DFT results

compound; case; method; remark; isotropic hyperfine coupling constant of ¹⁷⁷Hf [MHz]; dipolar ¹⁷⁷Hf hyperfine coupling constant T (A∥ = a_iso + 2T) [MHz]
baddeleyite-type HfO₂; substitutional In impurity at the Hf site neighboring a substitutional N impurity at the O site, charge +3, spin 1/2, on the O site with 3 Hf at a mean 2.08 Å, about C1 symmetry, nucleus: Hf with 7 O at 2.03 to 2.31 Å, 3.1 Å from the atom with the most spin; HSE06 hybrid DFT; the isotropic part lacks core polarization; 21.5; 1.95